DFT results

compound, space group, case, theory, remark, result
ordered In0.5Ga0.25Al0.25N, "Cm, No. 8", under uniaxial strain of -2% in the [100] direction, GFN1-xTB (tight binding), -, ΔE vs. the undeformed cell 1.750 meV atom⁻¹; longitudinal stress in uniaxial tension (+) or compression (−) -2.014 GPa
PbZrO3, P4mm, +0.75% biaxial strain in the (001) plane, PBEsol, -, ΔE vs. the undeformed cell 1.041 meV atom⁻¹; mean in-plane stress σ∥ (positive = tensile) 1.661 GPa
Y2ScGaAlN5, "Cm, No. 8", under uniaxial strain of -0.75% in the [100] direction, PET-OMAD-S (machine-learned potential), -, ΔE vs. the undeformed cell 0.647 meV atom⁻¹; longitudinal stress in uniaxial tension (+) or compression (−) -2.248 GPa
NiFe, R-3m, "+1.5% biaxial strain in the (0001) plane, other dimensions held", SevenNet-0 (machine-learned potential), -, ΔE vs. the undeformed cell 6.389 meV atom⁻¹; mean in-plane stress σ∥ (positive = tensile) 5.783 GPa
Mg2WB6, P6/mmm, -1% biaxial strain in the (0001) plane, PBEsol, doubtful, ΔE vs. the undeformed cell 3.690 meV atom⁻¹
rock salt silicon carbide, "Fm-3m, No. 225", under uniaxial strain of +3.6% in the [111] direction, PBE, doubtful, ΔE vs. the undeformed cell 21.12 meV atom⁻¹
TaWMo2Se8, "Pmm2, No. 25", "ε_biax = +3% in the (010) plane, all other strains zero", PBE+D3(BJ), -, ΔE vs. the undeformed cell 23.15 meV atom⁻¹; mean in-plane stress σ∥ (positive = tensile) 5.898 GPa
vacancy-ordered double perovskite Cs2SnCl6, Fm-3m, +1.6% uniaxial strain along [001], r²SCAN+D3(BJ), -, ΔE vs. the undeformed cell 0.250 meV atom⁻¹; longitudinal stress in uniaxial tension (+) or compression (−) 0.242 GPa